Calculations on a C substitutional on Al in alpha-Al2O3 (overall spin moment 0 μB when the defect charge is +1, 1 μB when it is 0) with HISS + one-dimensional multiphonon theory with HSE06 coupling (remark: other routes probably dominate; such values missed their lab check badly, and real capture can be far faster) yield a direct non-radiative multiphonon capture cross-section for electrons at 300 K, defect initially in charge state +1 of 1.6e-19 cm².
Calculations on a C atom (bonded to 3 H and B; one of 3 alike) of intact adsorbed BMe3 on Si(100)-(2×1), with one OH and one H on each dimer, and every OH on the same side of the row (coverage 0.85 per nm²) with r2SCAN on r2SCAN+rVV10 geometries (remark: the surface is metastable, as it has a lower form) yield a ground-state Bader charge of C of -0.58 e, a final-state partial charge on C from Bader analysis, including the charge of the core hole of -1.34 e, an adsorbate Bader electron gain in the core-hole state (overstates charge transfer) of 0.09 and a max–min spread in initial-state C 1s chemical shifts among like atoms of 0.32 eV.
Calculations on an In atom (bonded to 5 O; 3.72 Å from the defect) at an O vacancy holding one H (charge +1; as H on metal; the missing O was bonded to 3 Ga; nearest metals Ga at 2.0 Å, Ga at 2.1 Å, Ga at 2.2 Å, In at 3.5 Å and In at 3.7 Å) in amorphous indium-gallium oxide (1:5 In:Ga) with HSE06 on r2SCAN geometries (remark: such values missed their lab check, which had only other elements; a learned potential made the glass) yield a ¹¹⁵In nuclear quadrupole coupling constant (C_Q) of -307 MHz.
Calculations on the reaction O-Zr(NMe2)3* + N2H4 → O-Zr(NMe2)2(NHNH2)* + HNMe2 (co-reactant's ligand exchange; following O-H* + Zr(NMe2)4 → O-Zr(NMe2)3* + HNMe2; the grafted Zr is bonded to one O and one OH of the surface) on (101) face of α-cristobalite (SiO2) bearing 4.9 single silanols (≡Si–OH) per square nanometre (lateral cell size 1.63 nm²) with HSE06-D3(BJ)//r2SCAN+rVV10 (remark: not checked against measurements; the starting surface has a lower form) yield a reactant adsorption energy (negative if bound) of -0.83 eV and a reaction energy from separated reactants to separated products at the most favorable site found of -0.42 eV.